Calculated properties

Formula & Space group & Theory & Result & experimental value \\
\hline
Li2ZnSi4 & I-4 & r²SCAN & electronic dielectric constant 16.53; lowest optical phonon frequency ω$_{opt}$(Γ) 130 cm⁻¹; frequency of the highest optical mode at the Γ point (LO–TO splitting included) 458 cm⁻¹ & - \\
TlLu2CuS4 & Cmcm & r²SCAN & electronic dielectric constant 7.23 & - \\
Br$_{2}$I$_{3}$Ta & P6$_{3}$/mmc & r²SCAN & electronic dielectric constant 3.96 & - \\
KN$_{3}$ & R$\bar{3}$m & r²SCAN & electronic dielectric constant 2.14; lowest optical phonon frequency ω$_{opt}$(Γ) 123 cm⁻¹; frequency of the highest optical mode at the Γ point (LO–TO splitting included) 2228 cm⁻¹ & KN3 (I4/mcm): electronic permittivity 2.3 \\